Compound & Space group & Functional & Remark & Result \\
\hline
Zr3Pt4Sb4 & #121 & r²SCAN + spin-orbit coupling & The undoped crystal's own electrons and holes change the coefficient by 10 μV/K or more up to 10¹⁸ per cm³ at 900 K, and the second set's often at heavier doping and lower temperature too. Those values hang on the gap, and on giving electrons and holes the same relaxation time. HSE06 gives these bands a gap of 1.31 eV & undoped Seebeck coefficient (600 K) 87 μV/K; undoped Seebeck coefficient (900 K) 5 μV/K \\
Ge4TeSe3 & #160 & HSE06 + spin-orbit coupling & - & undoped Seebeck coefficient (300 K) -58 μV/K; undoped Seebeck coefficient (600 K) -31 μV/K; undoped Seebeck coefficient (900 K) -17 μV/K \\
ZnInAlTeSe3 & #1 & r²SCAN + spin-orbit coupling & - & undoped Seebeck coefficient (900 K) -413 μV/K \\
BiCuS & #1 & r²SCAN + spin-orbit coupling & The undoped crystal's own electrons and holes change the coefficient by 10 μV/K or more up to 10²¹ per cm³ at 300 K, up to 10²¹ at 600 K and up to 10²¹ at 900 K, and the second set's often at heavier doping and lower temperature too. Those values, of which some even have their sign reversed, hang on the overlap, and on giving electrons and holes the same relaxation time. r2SCAN can close a real gap. HSE06 gives these bands no gap & undoped Seebeck coefficient (300 K) 4 μV/K; undoped Seebeck coefficient (600 K) 2 μV/K; undoped Seebeck coefficient (900 K) -2 μV/K \\